Q: What does rev-vdW-DF2 give for Rh(Me-amd)(CO) adsorbed on Al/Rh-terminated RhAl(110) (Me-amd: N,N'-dimethylacetamidinate)?
A: The shortest bond from adsorbate Rh to surface Al is 2.36 Å, the shortest bond from adsorbate Rh to surface Rh is 2.73 Å, the shortest bond from adsorbate N to surface Rh is 2.16 Å, the shortest bond from adsorbate C to surface Rh is 2.12 Å, the longest C-N bond length within the adsorbate is 1.48 Å and the C-C bond length within the adsorbate is 1.51 Å.